Within DD-PBE0, one F atom replacing one O atom in a-InGaZnO4 at a reduced density of 5.53 g/cm³ (O site, original bond lengths 1.85 Å (Ga), 1.87 Å (Zn), 1.97 Å (Zn), Fermi energy at the CBM, relative to ½F2 and ½O2) (remark: a learned potential made the glass; not checked against measurements; one site in one model; includes a lasting rearrangement of the glass) is found to have an E^f (q = -1) of -0.04 eV. Within RPBE//rev-vdW-DF2, BHCl on Ru(0001) (remark: the same calculation in rev-vdW-DF2 missed its lab check) is found to have a formation energy w.r.t. BH3(g) + HCl(g) + H2(g) of -2.17 eV. the CH2CHCHCHCHCH ring adsorbed on Mo(321) was studied in RPBE//rev-vdW-DF2 (remark: the same calculation in rev-vdW-DF2 missed its lab check), where its E_form using CH4 gas and H2 gas as references equals 5.93 eV. Rh(CH2CHCCH2)Cp adsorbed on Rh(211) was studied in RPBE//rev-vdW-DF2 (remark: the same calculation in rev-vdW-DF2 missed its lab check), where its ΔEf (vs. Rh(s), CH4(g), H2(g)) equals 10.26 eV.